At the the learned potential PET-MAD (on structures that it relaxed and DFT didn't) level, Rb2ThH6 (P-62m) (ion: H, by: vacancy) shows a migration barrier for H by vacancies, by a learned potential of 0.46 eV and a migration barrier for H by vacancies in all three directions, by a learned potential of 0.70 eV.
At the the learned potential PET-MAD (on structures that it relaxed and DFT didn't) level, B1 RbH (ion: H, by: vacancy) shows a migration barrier for H by vacancies, by a learned potential of 0.42 eV and a migration barrier for H by vacancies in all three directions, by a learned potential of 0.42 eV.